Simulation summary

HSE06-D3(BJ) on r²SCAN+rVV10 geometries run on a parallel bilayer of WSi2N4 midway between AbBcBbA BcCaCcB and AbBcBbA CaAbAaC stacking, under a vertical pressure of 4 GPa, sites lettered from the bottom, anions in capitals (remark: not checked against measurements; sensitive to the layer spacing, which this method didn't relax) finished: energy (enthalpy) relative to AbBcBbA BcCaCcB stacking = 31.52 meV per unit cell
r²SCAN+rVV10 run on parallel bilayer of MoSi2N4 with its upper layer shifted 5/12 of the cell's long diagonal from AbBcBbA AbBcBbA stacking, under a vertical pressure of 2 GPa, sites lettered from the bottom, anions in capitals, AbBcBbA BcCaCcB is at 1/3 (remark: not checked against measurements) finished: energy (enthalpy) relative to AbBcBbA BcCaCcB stacking = 10.61 meV per unit cell, interlayer distance between facing atomic planes = 2.874 Å, electrostatic potential offset between vacuum plateaus (top minus bottom) = 128.8 mV